Calculated properties

ScSbSe2Te, free-standing 2D crystal; GGA-PBEsol; ionisation energy 5.78 eV